First-principles data

| crystal | symmetry | method | remark | B/G | longitudinal elastic wave velocity (vl) [km s⁻¹] | transverse speed of sound [km s⁻¹] | average acoustic velocity [km s⁻¹] | Debye temp. [K] | minimum lattice thermal conductivity κ_min [W/mK] |
|---|---|---|---|---|---|---|---|---|---|
| SrLaMnTaO6 | Pc, monoclinic | r2SCAN+U | - | 2.27 | 5.82 | 3.07 | 3.43 | 431 | 1.2 |
| Ta5Nb4Ru | P4/mmm, tetragonal | DFT (r2SCAN) | metallic, and in good metals electrons carry most of the heat | 3.49 | 4.64 | 2.11 | 2.38 | 273 | 0.73 |